{"compound": "H2Se on an otherwise clean Mo(110) surface", "system": "undissociated, 0.89 molecules/nm²", "method": "RPBE", "remark": "at best metastable, as a reacted form is lower in r2SCAN+rVV10", "minimum Se-Mo distance between adsorbate Se and surface Mo [Å]": 2.63}